Computed values

formula; space group; theory; result
silver copper selenide AgCuSe₄; P2/c; r2SCAN meta-GGA; states at the Fermi level 0.098 per eV per atom
barium calcium rhodium oxide Ba₃CaRh₂O₉; C2/c; r2SCAN meta-GGA; "log moment slope with log volume 0.03; hydrostatic bulk modulus 102 GPa"
CsPdHCl6; P-1; r2SCAN+rVV10; "energy above hull 45 meV/atom; cohesive energy 2.74 eV/atom; density 3.39 g/cm³"
BaP3; C2/m; r2SCAN+rVV10; "field gradient Vzz (Ba) -2.34 ×10²¹ V/m²; field gradient's asymmetry (Ba) 0.29; quadrupole coupling size (Ba) 13.4 MHz; highest NQR line (Ba) 6.78 MHz"